First-principles data

| crystal | space group | system | functional | strain energy [meV per atom] | average in-plane stress (tensile positive) [GPa] |
|---|---|---|---|---|---|
| NbAs2 (niobium diarsenide) | C2/m | -3% biaxial strain in the (100) plane | HISS+SOC | 32.82 | -10.93 |